Simulation summary

According to PBEsol, a Sn-for-In substitution (next to 2 In and 10 Sr) in In3Sr7O2 (P2/m) (1 in every 6 substituted) has a substitution energy of -0.63 eV.
At the r²SCAN level, a F-for-O substitution (4-fold site) in ScRbSe2O6 (P6_3mc) (1 in every 24 substituted) shows a substitution energy of -0.51 eV.
At the HSE06+D3(BJ) level, In substituting for V (site 2 of 2) in TaV2SnS8 (P2/m) (1 in 4) (remark: doubtful: it includes the strain energy of another functional's geometry) shows a substitution energy of 2.51 eV.
According to HSE06+D3(BJ), Sb substituting for Se (site 3 of 4) in AsSe2 (C2/m) (1 in 24) (remark: doubtful: it includes the strain energy of another functional's geometry) has a substitution energy of 0.76 eV.
According to PET-OMAD-S (machine-learned potential), a Sb-for-As substitution in skutterudite iridium triarsenide (1 in every 24 substituted) has a substitution energy of 0.36 eV.
At the HSE06 level, an As-for-P substitution in V3P (Pm-3n) (1 in every 8 substituted) shows a substitution energy of 0.78 eV.
At the r2SCAN+D3(BJ) level, a Hf-for-Ta substitution (3-fold site) in hexagonal perovskite Ta4Ba5O15 (1 in every 4 substituted) shows a substitution energy of 1.72 eV.
At the BEEF-vdW level, a Mg-for-Ti substitution in InTi2N (P6_3/mmc) (1 in every 16 substituted) (remark: doubtful: it includes the strain energy of another functional's geometry) shows a substitution energy of 1.28 eV.
According to MACE-MPA-0+D3(BJ) (machine-learned potential), Si substituting for Sb (next to 4 Se and 2 Te) in Bi4Sb2Se4Te5 (P1) (1 in 4) has a substitution energy of 0.53 eV.
According to GAM, a Sb-for-P substitution in InBaP (Pnma) (1 in every 8 substituted) (remark: doubtful: it includes the strain energy of another functional's geometry) has a substitution energy of 0.23 eV.
According to PBEsol, W substituting for In in orthorhombic InS (Pnnm) (1 in 16) has a substitution energy of 2.18 eV.
At the HSE06 level, a Cl-for-Se substitution in Ga2SeTe2 (Cc) (1 in every 6 substituted) (remark: doubtful: it includes the strain energy of another functional's geometry) shows a substitution energy of 0.40 eV.